Computed values

DFT-r2SCAN run on Cs4FeO3 (space group P-1), neutral O vacancy (7-fold site), 32-atom cell finished: mean outward shift of the defect site's first shell of neighbours = 0.495 Å, largest shift of a host atom = 0.496 Å